Simulation summary

crystal; case; theory; remark; Em − Em(r2SCAN) for migration 10 Å from the lowest site [eV]
Cu interstitial in a-Si4O5N2; charge: +1, configurational average over supercells; RPA on r²SCAN's orbitals; "not checked against measurements; a learned potential made the glass; from 1 of 2 cells"; -0.11
an extra Na atom in silicon-rich hydrogenated amorphous silicon nitride (SiN:H) with 13% H; charge +1, mean over cells; RPA on r²SCAN's orbitals; "not checked against measurements; the glass is a bond-switching model; a lower path may be missing; from 1 of 2 cells"; 0.05
an extra Li atom in amorphous ZrO2; charge +1, mean over cells; RPA on r²SCAN's orbitals; "not checked against measurements; a learned potential made the glass; from 1 of 3 cells"; 0.04
a-SiOₓ with x = 1.5 and one extra Cu atom; charge: +1, configurational average over supercells; RPA on r²SCAN's orbitals; "not checked against measurements; the glass is a bond-switching model; from 1 of 2 cells"; -0.14
Al interstitial in a-HfO2; charge: +1, configurational average over supercells; RPA on r²SCAN's orbitals; "not checked against measurements; a learned potential made the glass; charge or spin leaves the guest in some cells; may be too low, as a lower state was found; a lower path may be missing; from 1 of 4 cells"; 0.13
Al interstitial in a-AlN; charge: +3, configurational average over supercells; RPA on r²SCAN's orbitals; "not checked against measurements; a learned potential made the glass; a lower path may be missing; from 1 of 3 cells"; 0.05
Na interstitial in a-AlN; charge: +1, configurational average over supercells; RPA on r²SCAN's orbitals; "not checked against measurements; a learned potential made the glass; a lower path may be missing; from 1 of 3 cells"; -0.06
Li interstitial in a-MgSiO3; charge: +1, configurational average over supercells; RPA on r²SCAN's orbitals; "not checked against measurements; a learned potential made the glass; from 1 of 2 cells"; 0.04
added copper atom in amorphous SiO2 of normal density made by bond switching; charge: +1, configurational average over supercells; RPA on r²SCAN's orbitals; "not checked against measurements; the glass is a bond-switching model; from 1 of 2 cells"; 0.05
an extra Na atom in amorphous LaAlO3; charge +1, mean over cells; RPA on r²SCAN's orbitals; "not checked against measurements; a learned potential made the glass; from 1 of 2 cells"; 0.04